Simulation summary

formula, symmetry, functional, result
LiAc2PtO6, No. 14, r2SCAN meta-GGA, states at the Fermi level per eV per atom of its element (Pt 5d) 1.85; states at the Fermi level per eV per atom of its element (Ac 6d) 0.10; states at the Fermi level per eV per atom of its element (Ac 5f) 0.044; states at the Fermi level per eV per atom of its element (O 2p) 0.48
NbRh4Pt4, I4/mmm, r2SCAN meta-GGA, states at the Fermi level per eV per atom of its element (Nb 4d) 0.20; states at the Fermi level per eV per atom of its element (Rh 4d) 1.07; states at the Fermi level per eV per atom of its element (Pt 5d) 0.58
rhombohedral Th2Co7, -, r2SCAN meta-GGA, states at the Fermi level per eV per atom of its element (Th 6d) 0.46; states at the Fermi level per eV per atom of its element (Th 5f) 0.25; states at the Fermi level per eV per atom of its element (Co 3d) 0.99
PuCu6Al6, No. 71, r2SCAN meta-GGA, states at the Fermi level per eV per atom of its element (Pu 6d) 0.45; states at the Fermi level per eV per atom of its element (Pu 5f) 1.57; states at the Fermi level per eV per atom of its element (Cu 3d) 0.084; states at the Fermi level per eV per atom of its element (Al 3p) 0.24
LaIr3Si2, P6/mmm, r2SCAN meta-GGA, states at the Fermi level per eV per atom of its element (La 5d) 0.21; states at the Fermi level per eV per atom of its element (La 4f) 0.055; states at the Fermi level per eV per atom of its element (Ir 5d) 0.28; states at the Fermi level per eV per atom of its element (Si 3p) 0.19
Rh4Pt4Sn, No. 139, r2SCAN meta-GGA, states at the Fermi level per eV per atom of its element (Rh 4d) 1.48; states at the Fermi level per eV per atom of its element (Pt 5d) 0.68; states at the Fermi level per eV per atom of its element (Sn 5s) 0.047; states at the Fermi level per eV per atom of its element (Sn 5p) 0.10
SrYMg2, No. 123, r2SCAN meta-GGA, states at the Fermi level per eV per atom of its element (Sr 4d) 0.81; states at the Fermi level per eV per atom of its element (Y 4d) 1.27
Ni2TeO6, P42/mnm, r2SCAN+U, states at the Fermi level per eV per atom of its element (Ni 3d) 0.23; states at the Fermi level per eV per atom of its element (Te 5s) 0.001; states at the Fermi level per eV per atom of its element (Te 5p) 0.014; states at the Fermi level per eV per atom of its element (O 2p) 0.16
LaPd3B, No. 99, r2SCAN meta-GGA, states at the Fermi level per eV per atom of its element (La 5d) 0.27; states at the Fermi level per eV per atom of its element (La 4f) 0.033; states at the Fermi level per eV per atom of its element (Pd 4d) 0.091; states at the Fermi level per eV per atom of its element (B 2p) 0.21
Sr2Ir4InGa3, No. 115, r2SCAN meta-GGA, states at the Fermi level per eV per atom of its element (Sr 4d) 0.21; states at the Fermi level per eV per atom of its element (Ir 5d) 0.40; states at the Fermi level per eV per atom of its element (In 5s) 0.057; states at the Fermi level per eV per atom of its element (In 5p) 0.28; states at the Fermi level per eV per atom of its element (Ga 4s) 0.051; states at the Fermi level per eV per atom of its element (Ga 4p) 0.31
Sc4SnC2Te, P-6m2, r2SCAN meta-GGA, states at the Fermi level per eV per atom of its element (Sc 3d) 0.64; states at the Fermi level per eV per atom of its element (Sn 5s) 0.026; states at the Fermi level per eV per atom of its element (Sn 5p) 0.35; states at the Fermi level per eV per atom of its element (C 2p) 0.028; states at the Fermi level per eV per atom of its element (Te 5s) 0.003; states at the Fermi level per eV per atom of its element (Te 5p) 0.29
SnTa3S8, P63mc, r2SCAN meta-GGA, states at the Fermi level per eV per atom of its element (Sn 5s) 0.12; states at the Fermi level per eV per atom of its element (Sn 5p) 0.090; states at the Fermi level per eV per atom of its element (Ta 5d) 0.90; states at the Fermi level per eV per atom of its element (S 3p) 0.13
Y2PdCu2, No. 12, r2SCAN meta-GGA, states at the Fermi level per eV per atom of its element (Y 4d) 0.97; states at the Fermi level per eV per atom of its element (Pd 4d) 0.13; states at the Fermi level per eV per atom of its element (Cu 3d) 0.075
Ca5Sn3, No. 193, r2SCAN meta-GGA, states at the Fermi level per eV per atom of its element (Ca 3d) 0.50; states at the Fermi level per eV per atom of its element (Sn 5s) 0.011; states at the Fermi level per eV per atom of its element (Sn 5p) 1.08
CaPdP, No. 187, r2SCAN meta-GGA, states at the Fermi level per eV per atom of its element (Ca 3d) 0.22; states at the Fermi level per eV per atom of its element (Pd 4d) 0.42; states at the Fermi level per eV per atom of its element (P 3p) 0.67
SrNi2In, R3m, r2SCAN meta-GGA, states at the Fermi level per eV per atom of its element (Sr 4d) 0.21; states at the Fermi level per eV per atom of its element (Ni 3d) 0.69; states at the Fermi level per eV per atom of its element (In 5s) 0.035; states at the Fermi level per eV per atom of its element (In 5p) 0.49
Nb2Ni9Al, No. 123, r2SCAN meta-GGA, states at the Fermi level per eV per atom of its element (Nb 4d) 1.41; states at the Fermi level per eV per atom of its element (Ni 3d) 0.46; states at the Fermi level per eV per atom of its element (Al 3p) 0.58
SrPtZn2, No. 63, r2SCAN meta-GGA, states at the Fermi level per eV per atom of its element (Sr 4d) 0.63; states at the Fermi level per eV per atom of its element (Pt 5d) 0.18; states at the Fermi level per eV per atom of its element (Zn 3d) 0.008
Ag2GaAl3, No. 194, r2SCAN meta-GGA, states at the Fermi level per eV per atom of its element (Ag 4d) 0.047; states at the Fermi level per eV per atom of its element (Ga 4s) 0.10; states at the Fermi level per eV per atom of its element (Ga 4p) 0.19; states at the Fermi level per eV per atom of its element (Al 3p) 0.22
Sc5InGa4, No. 123, r2SCAN meta-GGA, states at the Fermi level per eV per atom of its element (Sc 3d) 0.54; states at the Fermi level per eV per atom of its element (In 5s) 0.033; states at the Fermi level per eV per atom of its element (In 5p) 0.15; states at the Fermi level per eV per atom of its element (Ga 4s) 0.047; states at the Fermi level per eV per atom of its element (Ga 4p) 0.13
Sr3Ga4Sn2, C2/m, r2SCAN meta-GGA, states at the Fermi level per eV per atom of its element (Sr 4d) 0.35; states at the Fermi level per eV per atom of its element (Ga 4s) 0.017; states at the Fermi level per eV per atom of its element (Ga 4p) 0.21; states at the Fermi level per eV per atom of its element (Sn 5s) 0.009; states at the Fermi level per eV per atom of its element (Sn 5p) 0.14
HfTiMoZn, No. 99, r2SCAN meta-GGA, states at the Fermi level per eV per atom of its element (Hf 5d) 0.80; states at the Fermi level per eV per atom of its element (Ti 3d) 1.05; states at the Fermi level per eV per atom of its element (Mo 4d) 0.76; states at the Fermi level per eV per atom of its element (Zn 3d) 0.020
Nb2NiSe2S4, No. 12, r2SCAN+rVV10, states at the Fermi level per eV per atom of its element (Ni 3d) 0.13; states at the Fermi level per eV per atom of its element (Nb 4d) 0.37; states at the Fermi level per eV per atom of its element (Se 4p) 0.095; states at the Fermi level per eV per atom of its element (S 3p) 0.056
Zr5Sb, No. 12, r2SCAN meta-GGA, states at the Fermi level per eV per atom of its element (Zr 4d) 1.00; states at the Fermi level per eV per atom of its element (Sb 5s) 0.023; states at the Fermi level per eV per atom of its element (Sb 5p) 0.17